- molybdenite (molybdenum disulfide) (P6₃/mmc), substitutional zinc impurity at the molybdenum site: HSE06 (remark: this charge state isn't settled) d_min(Zn–S), q = -4 2.44 Å, off-centre displacement of the Zn atom at charge -4 0.02 Å